{"compound": "substitutional Pt on the Se site in freestanding InSe monolayer", "method": "hybrid DFT (HSE06)", "remark": "a hybrid suits the metal reservoir poorly; a lower bound, as the guest's own compounds aren't counted; not checked against measurements", "neutral dopant formation energy in In-rich conditions with fcc Pt as the dopant reference [eV]": 0.81, "neutral dopant formation energy in Se-rich conditions with fcc Pt as the dopant reference [eV]": 2.11}
{"compound": "single Ni atom adsorbed on a free-standing 2H-MoS2 monolayer at +4% biaxial strain", "method": "rev-vdW-DF2", "remark": "not checked against measurements", "ΔHf(q = 0) vs fcc Ni [eV]": 1.29}
{"compound": "an adatom of Nb on free-standing monolayer 2H-WS2", "method": "r²SCAN+rVV10", "remark": "the same atoms are lower as another defect; not checked against measurements", "formation energy of the neutral defect relative to bulk bcc Nb [eV]": 4.68}
{"compound": "F_ad on free-standing 1L 2H-WSe2 at ε_biax = −2%", "method": "r²SCAN+rVV10", "remark": "not checked against measurements", "E^f[D^0] with F2(g) as the reservoir [eV]": -0.66}